With GGA-PBEsol, we obtain for the (100) surface of TiV2N [P4/nmm] (6.0 Å film) a WF of 3.6 eV.
With r²SCAN, we obtain for a (110) slab of MoPtPd [Imm2] (film thickness 11.2 Å) a WF of 5.1 eV.
Calculations on the (0001) surface of Sc2Ni6Si [P-3m1] (5.3 Å film) with HSE06 (remark: doubtful) yield a WF of 4.5 eV.
Calculations on the (10-11) surface of AlB2 [P6/mmm] (6.1 Å film) with HSE06 yield a WF of 4.5 eV.
With vdW-DF-C09, we obtain for a (110) slab of Ir<sub>2</sub>ZnGa [P4/mmm] (film thickness 12.7 Å) a WF of 5.1 eV.
With r²SCAN, we obtain for a (110) slab of LaYAgAl [P4mm] (film thickness 10.1 Å) a WF of 3.1 eV.
Calculations on a (100) slab of Hf<sub>2</sub>TiMoSi<sub>2</sub> [P2<sub>1</sub>/m] (film thickness 13.8 Å) with HSE12s yield a WF of 3.1 eV.
With r2SCAN+rVV10, we obtain for a (101) slab of Ba<sub>4</sub>Ga [I4/m] (film thickness 11.6 Å) a WF of 2.4 eV.
With GGA-PBEsol, we obtain for a (101) slab of CaLaCo<sub>4</sub>As<sub>4</sub> [P4/mmm] (film thickness 14.8 Å) a WF of 4.5 eV.
With r2SCAN+SOC, we obtain for a (110) slab of Nb<sub>6</sub>CP<sub>2</sub> [C2/m] (film thickness 12.7 Å) a WF of 3.7 eV.
With WC, we obtain for a (10-10)-oriented slab of TiTaAl (film thickness ~8 Å) a WF of 4.0 eV.
With HSEsol, we obtain for a (101) slab of Rh<sub>3</sub>Si [I4/mcm] (film thickness 6.5 Å) a WF of 5.0 eV.